Computed values

Compound  Symmetry  Case  Functional  Remark  Result
pristine MgO (100) facet  -  C atom (bonded to 3 H and C; one of 4 alike) of intact adsorbed SiH2(NEt2)2, surface coverage 0.57 nm⁻²  r2SCAN+rVV10  -  interatomic distance between bonded C and H atoms 1.09 Å; d_C-C 1.52 Å; height z (z = 0 at the top heavy atom of the adsorbate-free surface) 4.5 Å
titanium carbosilicide  No. 194  Ge diffusing by the vacancy mechanism, replacing silicon, with a silicon-site vacancy as its partner  optB86b-vdW on r2SCAN geometries  not checked against measurements  E$_b$(solute–vacancy), with E$_b$ > 0 for attraction 0.01 eV